Computed values

Compound; Space group; Method; Electrons per atom (filled shells, Rb 4p); Band centre from the valence band top (filled shells, Rb 4p) [eV]; Electrons per atom (filled shells, In 5s); Band centre from the valence band top (filled shells, In 5s) [eV]; Electrons per atom (filled shells, In 5p); Electrons per atom (filled shells, Bi 6s)
Bi2InRb3; Ibam, No. 72; r2SCAN+rVV10; 6.0; -12.20; 1.2; -4.90; 1.9; 1.7